r2SCAN+U shifted to the HSE06 gap run on KMnClF2 (space group P4/mmm) finished: E_onset (direct absorption, α = 1/μm) = 6.24 eV, calculated E_onset − Eg = 0.87 eV, E_onset (direct absorption, α = 10/μm) = 6.76 eV, direct-transition absorption coefficient α(589 nm) = 0.00 per μm, ideal PCE at 0.5 μm absorber thickness (direct transitions only) = 0.0 %